Calculated properties

gas-phase dissociation SbCl3(NHMe2) → SbCl3 + HNMe2 | B2GP-PLYP-D3(BJ)//ωB97X-D3(BJ) (remark: not checked against measurements) | bond dissociation energy at 0 K: 0.65 eV
gas-phase dissociation AlBr3(PMe3) → AlBr2(PMe3) + Br | CCSD(T)//ωB97X-D3(BJ) (remark: not checked against measurements) | bond dissociation energy at 0 K: 4.52 eV
the gas-phase dissociation LaCl2(NHtBu) → LaCl2 + NHtBu | B2GP-PLYP-D3(BJ)//ωB97X-D3(BJ) (remark: not checked against measurements) | bond dissociation energy at 0 K: 4.02 eV
gas-phase dissociation Nb(O)HEt2 → Nb(O)HEt + C2H5 | r²SCAN-D4//ωB97X-D3(BJ) (remark: not checked against measurements) | bond dissociation energy at 0 K: 2.66 eV